Calculated properties

crystal, system, method, remark, result
bare amorphous Al₂O₃ substrate, "reaction Ru(tmm)(CO)3 → Ru(tmm)(CO)2* + CO (Ru(tmm)(CO)3 = tricarbonyl(trimethylenemethane)ruthenium), cell footprint 1.11 nm², gas pressure set to 10 Pa", transition-state theory on ωB97M-V//r²SCAN+rVV10, r2SCAN+rVV10 missed its lab check on sticking probabilities; one patch of a glass that a learned potential made; the adsorbed molecule has a nearly broken bond, "base-10 logarithm of the per-site net rate in s⁻¹ at 150 °C, assuming no competing reactions 0.7; base-10 logarithm of the per-site net rate in s⁻¹ at 250 °C, assuming no competing reactions 1.6; base-10 logarithm of the per-site net rate in s⁻¹ at 350 °C, assuming no competing reactions 1.4; base-10 logarithm of the per-site net rate in s⁻¹ at 450 °C, assuming no competing reactions 1.3"
amorphous SiO₂ (4.1 OH per nm²) after chemisorption of cyclopentadienylcobalt dicarbonyl as O-Co(CO)₂* at O-H* sites with release of CpH, "reaction Co(CO)2* + H2 → Co(CO)(H2)* + CO, cell footprint 1.45 nm², gas pressure set to 10 Pa", transition-state theory on ωB97M-V//r²SCAN+rVV10, not checked against measurements; a lower path may exist; no saddle was found; one patch of a glass that a learned potential made; the precursor's own reaction is doubtful; the slab has a lower form, "base-10 logarithm of the per-site net rate in s⁻¹ at 150 °C, assuming no competing reactions -5.1; base-10 logarithm of the per-site net rate in s⁻¹ at 250 °C, assuming no competing reactions -3.1; base-10 logarithm of the per-site net rate in s⁻¹ at 350 °C, assuming no competing reactions -1.8; base-10 logarithm of the per-site net rate in s⁻¹ at 450 °C, assuming no competing reactions -0.9"
clean ruthenium (0001) surface, "reaction Ru(tmm)(CO)3 → Ru(tmm)(CO)2* + CO* (Ru(tmm)(CO)3 = tricarbonyl(trimethylenemethane)ruthenium) at a full inhibitor layer of (dimethylamino)dimethyl(octyl)silane (bound by SiMe2(nOct)(NMe2) → SiC12H28N* + ½ H2; 1.9 per nm²), cell footprint 1.57 nm², gas pressure set to 10 Pa", transition-state theory on optB88-vdW//r²SCAN+rVV10, "not checked against measurements; from a constrained structure, not a true saddle; the rate leaves out the wait in a deeper state, so may be far too fast; the top may be a constrained point on the way into the layer; with estimated vibrations", "base-10 logarithm of the per-site net rate in s⁻¹ at 150 °C, assuming no competing reactions 4.2; base-10 logarithm of the per-site net rate in s⁻¹ at 250 °C, assuming no competing reactions 3.9; base-10 logarithm of the per-site net rate in s⁻¹ at 350 °C, assuming no competing reactions 3.2"
"model native oxide of Mo: a-MoO₃, 4.1 OH nm⁻²", "reaction O-H* + MoCl5 → O-MoCl4* + HCl at a full inhibitor layer of (dimethylamino)trimethylsilane (bound by SiMe3(NMe2) + H* → SiC3H9* + C2H7N; 2.7 per nm²), cell footprint 1.46 nm², gas pressure set to 10 Pa", transition-state theory on rev-vdW-DF2//r²SCAN+rVV10, "not checked against measurements; a product has no bond to the surface, and might desorb; a surface atom is drawn up, over an unknown barrier; an electron may have moved between the precursor and the surface; from a constrained structure, not a true saddle; its electronic state is in doubt; may be too low, as electrons probably enter the slab's coarsely sampled conduction band; one patch of a glass that a learned potential made; the true top may be higher; with estimated vibrations", "base-10 logarithm of the per-site net rate in s⁻¹ at 250 °C, assuming no competing reactions 0.7; base-10 logarithm of the per-site net rate in s⁻¹ at 400 °C, assuming no competing reactions 0.4; base-10 logarithm of the per-site net rate in s⁻¹ at 550 °C, assuming no competing reactions 0.3"
amorphous HfO₂ surface with an OH density of 6.7 nm⁻², "reaction O-[C6H15Si]* + Hf(NMe2)4 → O-Hf(NMe2)3* + [C6H15Si]NMe2 (Hf(NMe2)4 = tetrakis(dimethylamido)hafnium) at a full inhibitor layer of butyl(dimethylamino)dimethylsilane (bound by SiMe2(nBu)(NMe2) + H* → SiC6H15* + C2H7N; 2.5 per nm²), less one molecule per cell,, cell footprint 1.19 nm², gas pressure set to 10 Pa", transition-state theory on r²SCAN+rVV10, "not checked against measurements; from a constrained structure, not a true saddle; one patch of a glass that a learned potential made; other bonds change too; with estimated vibrations", "base-10 logarithm of the per-site net rate in s⁻¹ at 150 °C, assuming no competing reactions -20.5; base-10 logarithm of the per-site net rate in s⁻¹ at 250 °C, assuming no competing reactions -17.9; base-10 logarithm of the per-site net rate in s⁻¹ at 350 °C, assuming no competing reactions -16.1"
pristine TiN(100), "reaction [C2H5S]* + Ru(tmm)(CO)3 → [C2H5S]Ru(tmm)(CO)2* + CO (Ru(tmm)(CO)3 = tricarbonyl(trimethylenemethane)ruthenium) at a full inhibitor layer of diethyl disulfide (bound by Et2S2 → 2 C2H5S*; 2.8 per nm²), cell footprint 1.78 nm², gas pressure set to 10 Pa", transition-state theory on rev-vdW-DF2//r²SCAN+rVV10, "not checked against measurements; a higher saddle may lie on the way; from a constrained structure, not a true saddle; its electronic state is in doubt; other bonds change too; with estimated vibrations", "base-10 logarithm of the per-site net rate in s⁻¹ at 150 °C, assuming no competing reactions -29.9; base-10 logarithm of the per-site net rate in s⁻¹ at 250 °C, assuming no competing reactions -24.7; base-10 logarithm of the per-site net rate in s⁻¹ at 350 °C, assuming no competing reactions -21.1"
"wz-CoO(0001) with 5.7 bridging OH nm⁻², as a model of the native oxide on cobalt", "reaction Ru(tmm)(CO)3 → Ru(tmm)(CO)2* + CO (Ru(tmm)(CO)3 = tricarbonyl(trimethylenemethane)ruthenium) at a full inhibitor layer of ethanol (bound by EtOH + OH* → C2H5O* + H2O; 5.7 per nm²), less one molecule per cell,, cell footprint 1.40 nm², gas pressure set to 10 Pa", transition-state theory on rev-vdW-DF2//r²SCAN+rVV10, "not checked against measurements; from a constrained structure, not a true saddle; this method nearly closes the oxide's gap; with estimated vibrations", "base-10 logarithm of the per-site net rate in s⁻¹ at 150 °C, assuming no competing reactions -28.9; base-10 logarithm of the per-site net rate in s⁻¹ at 250 °C, assuming no competing reactions -23.5; base-10 logarithm of the per-site net rate in s⁻¹ at 350 °C, assuming no competing reactions -19.8"
amorphous Si₃N₄ with 4.3×10¹⁴ cm⁻² NH₂ and 4.3×10¹⁴ cm⁻² NH, "reaction C8H18O3P* + H2O → OctPO3H2 + OH* at a full inhibitor layer of octylphosphonic acid (bound by OctPO3H2 + NH2* → PC8H18O3* + NH3; 4.3 per nm²), cell footprint 1.16 nm², gas pressure set to 10 Pa", transition-state theory on ωB97M-V//r²SCAN+rVV10, r2SCAN+rVV10 missed its lab check on layers' densities and losses; its edge-sharing tetrahedra may be unusually reactive; one patch of a glass that a learned potential made; the slab has a lower form, "base-10 logarithm of the per-site net rate in s⁻¹ at 150 °C, assuming no competing reactions -15.6; base-10 logarithm of the per-site net rate in s⁻¹ at 250 °C, assuming no competing reactions -10.5; base-10 logarithm of the per-site net rate in s⁻¹ at 350 °C, assuming no competing reactions -7.9; base-10 logarithm of the per-site net rate in s⁻¹ at 450 °C, assuming no competing reactions -6.5"
clean platinum (111) surface, "reaction Ru(cymene)(chd) → Ru(chd)* + cymene* (Ru(cymene)(chd) = (1,3-cyclohexadiene)(p-cymene)ruthenium), cell footprint 1.07 nm², gas pressure set to 10 Pa", transition-state theory on rev-vdW-DF2//r²SCAN+rVV10, "this method missed its lab check on sticking probabilities; crowded by its periodic images; from a constrained structure, not a true saddle; its electronic state is in doubt; the adsorbed molecule has a nearly broken bond; the product can fall back, so it assumes a further step that takes 1 s; with estimated vibrations", "base-10 logarithm of the per-site net rate in s⁻¹ at 150 °C, assuming no competing reactions 2.1; base-10 logarithm of the per-site net rate in s⁻¹ at 250 °C, assuming no competing reactions 1.8; base-10 logarithm of the per-site net rate in s⁻¹ at 350 °C, assuming no competing reactions 1.6; base-10 logarithm of the per-site net rate in s⁻¹ at 450 °C, assuming no competing reactions 1.5"
clean tungsten (110) surface, "reaction [C4H9S]* + Ru(EtCp)2 → EtCp* + [C4H9S]Ru(EtCp) (Ru(EtCp)2 = bis(ethylcyclopentadienyl)ruthenium) at a full inhibitor layer of butanethiol (bound by BuSH → C4H9S* + ½ H2; 6.1 per nm²), less one molecule per cell,, cell footprint 1.48 nm², gas pressure set to 10 Pa", transition-state theory on optB88-vdW//r²SCAN+rVV10, "not checked against measurements; from a constrained structure, not a true saddle; the final products' energy is unknown; the reference layer relaxed to a lower form; with estimated vibrations", "base-10 logarithm of the per-site net rate in s⁻¹ at 150 °C, assuming no competing reactions -64.4; base-10 logarithm of the per-site net rate in s⁻¹ at 250 °C, assuming no competing reactions -52.4; base-10 logarithm of the per-site net rate in s⁻¹ at 350 °C, assuming no competing reactions -44.3"
bare Cu(111), "reaction C4H9S* → C4H8S + H* at a full inhibitor layer of diethyl sulfide (bound by Et2S → C4H9S* + ½ H2; 2.7 per nm²), 1.48 nm² cell", transition-state theory on r²SCAN+rVV10, this method missed its lab check on layers' densities and losses; faster ways of decomposing weren't searched, "base-10 logarithm of the per-site net rate in s⁻¹ at 150 °C, assuming no competing reactions 1.0; base-10 logarithm of the per-site net rate in s⁻¹ at 250 °C, assuming no competing reactions 3.3; base-10 logarithm of the per-site net rate in s⁻¹ at 350 °C, assuming no competing reactions 5.0; base-10 logarithm of the per-site net rate in s⁻¹ at 450 °C, assuming no competing reactions 6.1"
pristine NiAl(110), "reaction [C4H9S]* + HfCl4 → Cl* + [C4H9S]HfCl3 at a full inhibitor layer of butanethiol (bound by BuSH → C4H9S* + ½ H2; 6.5 per nm²), cell footprint 0.92 nm², gas pressure set to 10 Pa", transition-state theory on rev-vdW-DF2//r²SCAN+rVV10, "not checked against measurements; a higher saddle may lie on the way; an inhibitor lifts off the surface, over an unknown barrier; an unconfirmed saddle; the separated products may be too high; with estimated vibrations", "base-10 logarithm of the per-site net rate in s⁻¹ at 150 °C, assuming no competing reactions -14.2; base-10 logarithm of the per-site net rate in s⁻¹ at 250 °C, assuming no competing reactions -11.5; base-10 logarithm of the per-site net rate in s⁻¹ at 350 °C, assuming no competing reactions -9.7"
"disordered RuO2 layer on Ru(0001), with 3.8 OH per nm² (a model of ruthenium's native oxide)", "reaction Hf(NMe2)4 → C8H23HfN4* + H* (by C-H scission; Hf(NMe2)4 = tetrakis(dimethylamido)hafnium) at a full inhibitor layer of butanethiol (bound by BuSH + OH* → C4H9S* + H2O; 3.8 per nm²), 1.57 nm² cell, gas at 10 Pa", transition-state theory on r²SCAN+rVV10, "not checked against measurements; an unconfirmed saddle; its electronic state is in doubt; one patch of a glass that a learned potential made; the product can fall back, so it assumes a further step that takes 1 s; with estimated vibrations", "base-10 logarithm of the per-site net rate in s⁻¹ at 150 °C, assuming no competing reactions -18.0; base-10 logarithm of the per-site net rate in s⁻¹ at 250 °C, assuming no competing reactions -18.1; base-10 logarithm of the per-site net rate in s⁻¹ at 350 °C, assuming no competing reactions -18.1"
hydroxylated m-ZrO₂(1̄11) with 4.5 bridging OH/nm², "reaction O-H* + MoO2Cl2 → O-MoO2Cl* + HCl at a full inhibitor layer of butanethiol (bound by BuSH + OH* → C4H9S* + H2O; 3.0 per nm²), cell footprint 1.33 nm², gas pressure set to 10 Pa", transition-state theory on ωB97M-V//r²SCAN+rVV10, "not checked against measurements; from a constrained structure, not a true saddle; the products lie above the transition state; the separated products may be too high; with estimated vibrations", "base-10 logarithm of the per-site net rate in s⁻¹ at 250 °C, assuming no competing reactions 0.0; base-10 logarithm of the per-site net rate in s⁻¹ at 400 °C, assuming no competing reactions 2.9; base-10 logarithm of the per-site net rate in s⁻¹ at 550 °C, assuming no competing reactions 3.1"